* •Ge≡Ge3 defect near the GeO2/Ge(001) interface, 1.5 Å into the Ge from interface 2, total charge 0, reaction: Ge• + H2O → Ge-OH + H: HISS (remark: one path at one site in one model; the end is hardly a minimum; not checked against measurements) final-state energy relative to the isolated neutral dangling bond and gas-phase H2O 1.62 eV